Crystal	System	Theory	Remark	E_b/n relative to isolated adatoms (positive = attractive) [eV]	Detachment energy of one atom to an isolated adatom [eV]	Formation energy per metal atom (reference: bulk metal) [eV]	Cluster binding energy per atom with respect to atoms in vacuum (> 0 if bound) [eV]	E_2 + E_2 − E_N (adsorbed clusters, N the total number of atoms) [eV]
ruthenium cluster containing 4 atoms, supported on copper(111)	most stable configuration found, no reaction with the surface	r2SCAN+rVV10	this method missed its lab check; its magnetic state differs between methods	1.32	2.08	1.90	4.77	2.56